Computed values

[r2SCAN] ZrTa4B10 (space group R-3m): cell volume per atom = 9.6 Å^3/atom
[r2SCAN] Sc2CSe (space group P6_3/mmc): formation energy = -1.39 eV/atom
[PBEsol] three-coordinated fluorine with a neighboring yttrium atom in a 2 nm HfO2 dielectric (1.15 nm SiO2 underlayer, +0.2 V dipole): equivalent oxide thickness = 1.60 nm
[r2SCAN] HfO2: polar orthorhombic HfO2 with 2 H added, in charge state +2, structure 54b5c4: energy change from the start = -0.43 eV